First-principles data

Calculations on the (111) surface of NbRh3 (space group Pm-3m) (11.1 Å film) with LDA yield a work function of 5.3 eV.

Calculations on an ultrathin sheet of monoclinic NbW2Mo2S10 (space group Cm, #8) (2 ML) with HSE06+D3(BJ) yield a work function of 6.1 eV.

With HSE06, we obtain for a film with its surfaces parallel to the (100) planes of CaMgPt2Al (approximately 10 Å thick, with Zn on the outermost Al sites) a work function of 3.6 eV.

With r2SCAN, we obtain for the (010) facet of monoclinic TaSiC2 (space group Cm, #8) (8.1 Å thick layer) a work function of 4.0 eV.

With PBEsol, we obtain for the (110) facet of monoclinic Ti2Cr2C3 (space group C2/m, #12) (11.3 Å thick layer) a work function of 3.0 eV.

Calculations on the (10-10) facet of hexagonal MgCuAs (space group P6_3mc, #186) (14.2 Å thick layer) with BEEF-vdW yield a work function of 4.7 eV.

Calculations on the (001) facet of tetragonal WAl (space group P4/nmm, #129) (11.6 Å thick layer) with SOGGA yield a work function of 3.7 eV.

With PBEsol, we obtain for the (001) facet of monoclinic La3Ru2Cu4 (space group C2/m, #12) (8.0 Å thick layer) a work function of 3.4 eV.

With HSE06, we obtain for a Cl-on-Se substitution (Cl_Se) (next to 1 Hf and 2 Ti) in a sheet of HfTi2VSe8 (1/16 substitution) (remark: doubtful: this k-mesh is coarse for a metal) a work function of 6.2 eV.

With r2SCAN+D3(BJ), we obtain for the (010) surface of Ba2SrReO6 (space group C2/m) (11.9 Å film) a work function of 2.5 eV.

Calculations on the (100) surface of ZrTaCoSi2 (space group I-4m2) (7.5 Å film) with PBEsol yield a work function of 4.3 eV.

With r2SCAN, we obtain for a film with its surfaces parallel to the (100) planes of Hf2TaSi2 (roughly 14 angstroms thick, using the ordered phase's crystallographic axes) a work function of 4.0 eV.

With PBEsol, we obtain for the (110) facet of orthorhombic LaGa4Al (space group Cmcm, #63) (8.6 Å thick layer) a work function of 3.4 eV.

With PBEsol, we obtain for the (101) facet of tetragonal SmB2C2 (space group P4/mbm, #127) (7.6 Å thick layer) a work function of 3.2 eV.

Calculations on the (001) facet of monoclinic PtCu5 (space group P2/m, #10) (12.5 Å thick layer) with PBEsol yield a work function of 5.0 eV.

With HSE06, we obtain for the (110) facet of tetragonal Hf2MoPd (space group P4/mmm, #123) (4.7 Å thick layer) a work function of 4.1 eV.